GGA-PBE predicts that a sheet of InSe (+0.75% biaxial strain in its plane) has a conduction band minimum below the vacuum level of 4.59 eV.

GGA-PBE gives a two-dimensional (2D) nanosheet of SnZnTe2 (under an in-plane biaxial strain of +1.5%) (remark: doubtful) a conduction band minimum below the vacuum level of 4.64 eV.